When K3BiBr6 in P21/c is calculated with r2SCAN+rVV10 shifted to the HSE06 gap, the direct absorption edge (α = 1 μm⁻¹) is 4.51 eV, the computed E_onset − E_g is 0.07 eV, the direct absorption edge (α = 10 μm⁻¹) is 4.58 eV, the coefficient of direct absorption for 589 nm light is 0.00 per μm and the photovoltaic efficiency limit of a 0.5 μm film from direct optical transitions is 0.0 %.

When Sr2HgI4 in R-3m is calculated with r2SCAN+rVV10 shifted to the HSE06 gap, the direct absorption edge (α = 1 μm⁻¹) is 4.25 eV, the computed E_onset − E_g is 0.18 eV, the direct absorption edge (α = 10 μm⁻¹) is 4.61 eV, the coefficient of direct absorption for 589 nm light is 0.00 per μm and the photovoltaic efficiency limit of a 0.5 μm film from direct optical transitions is 0.0 %.

When PbBiO2F in P3m1 is calculated with r2SCAN+rVV10 shifted to the HSE06 gap, the direct absorption edge (α = 1 μm⁻¹) is 3.55 eV, the computed E_onset − E_g is 0.42 eV, the direct absorption edge (α = 10 μm⁻¹) is 4.08 eV, the coefficient of direct absorption for 589 nm light is 0.00 per μm and the photovoltaic efficiency limit of a 0.5 μm film from direct optical transitions is 0.9 %.

We ran r2SCAN shifted to the HSE06 gap on NaHoP2O7 in P21/c (remark: 4f levels left out) and found that its direct absorption edge (α = 1 μm⁻¹) is 8.29 eV, its computed E_onset − E_g is 0.96 eV, its direct absorption edge (α = 10 μm⁻¹) is 8.62 eV, its coefficient of direct absorption for 589 nm light is 0.00 per μm and its photovoltaic efficiency limit of a 0.5 μm film from direct optical transitions is 0.0 %.

We ran r2SCAN+U shifted to the HSE06 gap on ZnMnIn2O6 in R3 and found that its direct absorption edge (α = 1 μm⁻¹) is 3.49 eV, its computed E_onset − E_g is 0.16 eV, its direct absorption edge (α = 10 μm⁻¹) is 3.69 eV, its coefficient of direct absorption for 589 nm light is 0.00 per μm and its photovoltaic efficiency limit of a 0.5 μm film from direct optical transitions is 1.2 %.

We ran r2SCAN+rVV10 shifted to the HSE06 gap on C18H12BrNO3 in P1 and found that its direct absorption edge (α = 1 μm⁻¹) is 3.28 eV, its computed E_onset − E_g is 0.04 eV, its direct absorption edge (α = 10 μm⁻¹) is 3.99 eV, its coefficient of direct absorption for 589 nm light is 0.00 per μm and its photovoltaic efficiency limit of a 0.5 μm film from direct optical transitions is 1.3 %.

When C10H21ClCuN3Si in P-1 is calculated with r2SCAN+rVV10 shifted to the HSE06 gap, the direct absorption edge (α = 1 μm⁻¹) is 5.11 eV, the computed E_onset − E_g is 0.07 eV, the direct absorption edge (α = 10 μm⁻¹) is 5.48 eV, the coefficient of direct absorption for 589 nm light is 0.00 per μm and the photovoltaic efficiency limit of a 0.5 μm film from direct optical transitions is 0.0 %.

We ran r2SCAN+rVV10 shifted to the HSE06 gap on C15H13KN2OS2 in P-1 and found that its direct absorption edge (α = 1 μm⁻¹) is 3.76 eV, its computed E_onset − E_g is 0.75 eV, its direct absorption edge (α = 10 μm⁻¹) is 3.82 eV, its coefficient of direct absorption for 589 nm light is 0.00 per μm and its photovoltaic efficiency limit of a 0.5 μm film from direct optical transitions is 1.7 %.

We ran r2SCAN shifted to the HSE06 gap on Sc2Zr8O19 in P-4m2 and found that its direct absorption edge (α = 1 μm⁻¹) is 5.12 eV, its computed E_onset − E_g is 0.99 eV, its direct absorption edge (α = 10 μm⁻¹) is 5.70 eV, its coefficient of direct absorption for 589 nm light is 0.00 per μm and its photovoltaic efficiency limit of a 0.5 μm film from direct optical transitions is 0.0 %.

When Na2Ti4O9 in C2/m is calculated with r2SCAN shifted to the HSE06 gap, the direct absorption edge (α = 1 μm⁻¹) is 4.82 eV, the computed E_onset − E_g is 0.03 eV, the direct absorption edge (α = 10 μm⁻¹) is 5.09 eV, the coefficient of direct absorption for 589 nm light is 0.00 per μm and the photovoltaic efficiency limit of a 0.5 μm film from direct optical transitions is 0.0 %.

When Sr3CuNb2O9 in C2/m is calculated with r2SCAN shifted to the HSE06 gap, the direct absorption edge (α = 1 μm⁻¹) is 4.21 eV, the computed E_onset − E_g is 0.29 eV, the direct absorption edge (α = 10 μm⁻¹) is 4.73 eV, the coefficient of direct absorption for 589 nm light is 0.00 per μm and the photovoltaic efficiency limit of a 0.5 μm film from direct optical transitions is 0.0 %.

We ran r2SCAN+rVV10 shifted to the HSE06 gap on TaCl2F2 in Immm and found that its direct absorption edge (α = 1 μm⁻¹) is 3.85 eV, its computed E_onset − E_g is 0.77 eV, its direct absorption edge (α = 10 μm⁻¹) is 4.00 eV, its coefficient of direct absorption for 589 nm light is 0.00 per μm and its photovoltaic efficiency limit of a 0.5 μm film from direct optical transitions is 0.7 %.